Calculated properties

r²SCAN on HSE06 geometries run on 3C-CSi, substitutional Ga on the Si site, 3C polytype, charge 0, spin 1/2, about C3v symmetry, nucleus: Si with 4 C at 1.86 to 1.90 Å, 1.86 Å from the atom with the most spin, mean of 3 alike (remark: the isotropic part lacks core polarization) finished: ²⁹Si isotropic hyperfine coupling constant = 16.7 MHz, silicon-29 dipolar hyperfine coupling constant (A∥ − A_iso)/2 = -0.67 MHz